Simulation summary

Q: What does r²SCAN with a full core hole give for an O atom (neighbours Ga at 1.83 Å (which has 4 O), Zn at 1.93 Å (5 O), In at 2.05 Å (5 O)) in amorphous phase of InGaZnO4 (3 K/ps quench) (quenched sample no. 3, free of defects, convolved with a 1 eV broadening function, energies calibrated on the observed peak of ZnO) (remark: not checked against measurements; a learned potential made the glass)?
A: The peak cross-section of the O K-edge absorption (1st of 3 peaks) is 1.26 Mb, the peak cross-section of the O K-edge absorption (2nd of 3 peaks) is 0.41 Mb and the peak cross-section of the O K-edge absorption (3rd of 3 peaks) is 0.37 Mb.